DFT results

## LiP3H2 (space group P6122, #178)
HSEsol results
theoretical band gap: 2.6 eV

## Gd3SiON3H2 (space group Cmc21, #36)
r²SCAN results
theoretical band gap: 1.8 eV

## CuZnGa2Al(NH3)Se5S (space group Pmn21, #31)
HSE results
theoretical band gap: 1.2 eV

## delafossite CuFeO2 (space group R-3m)
r2SCANh results
theoretical band gap: 1.6 eV
lab value: band gap 1.5 eV (p-type)